{"formula": "Li24CuZn7P4(0001) slab", "sg": "P3m1", "xc": "PBEsol", "surface energy γ [J/m^2]": 0.6}
{"formula": "Ta3Co3GaSiAs", "sg": "C222", "xc": "r2SCAN", "formation energy per atom [eV per atom]": -0.5}